At the transition-state theory on PBEsol with r2SCAN+rVV10's prefactor level, an isolated Au atom adsorbed on 1L-WSe<sub>2</sub> at +3% biaxial strain (remark: the same calculation in r2SCAN+rVV10 missed its lab check on barriers) shows a rate per path of hopping in the easiest direction (25 °C) of 7.5e+09 s⁻¹ and a rate per path of hopping in the easiest direction (100 °C) of 1.7e+10 s⁻¹.